First-principles data

ullmannite (NiSbS)
functional: r²SCAN
heat of formation: -0.4 eV/atom

NiPt (112̄0) (P3m1), slab thickness = 8.0 Å
functional: GGA-PBEsol
surface energy γ: 2.4 J m-2

Zr₂TiN (Immm), neutral native titanium interstitial (Tiᵢ), simulation box of 36 atoms
functional: r²SCAN
largest host-atom relaxation distance: 0.977 Å

SbFeO₂F₂ (C2/c), hafnium-for-antimony substitution (HfSb), site fraction 1/6
functional: r²SCAN
remark: doubtful: two programs disagree under PBEsol
energy of substitution: -4.9 eV

Mg3Y3Ag2Zn (P31m), neutral Zn-on-Ag antisite, 27-atom cell
functional: HSE12
N(E) within ~0.4 eV of EF: 0.537 states/eV per atom

MnFe₂PdNi₂ (110) (P4mm), slab thickness = 7.4 Å
functional: HSE
N(E) within ~0.2 eV of EF: 0.256 states/eV per atom
spin polarisation near the Fermi level: -14.32 %
largest on-site spin moment: 4.372 μ_B

SrCuO₂ (Cmcm), molybdenum-for-copper substitution (MoCu), site fraction 1/8
functional: HSE
remark: doubtful: it includes the strain energy of another functional's geometry
energy of substitution: -3.7 eV

LaAlGe (P6₃/mmc), silicon-for-aluminum substitution (SiAl), site fraction 1/12
functional: PET-OMat-S (machine-learned potential)
energy of substitution: 0.2 eV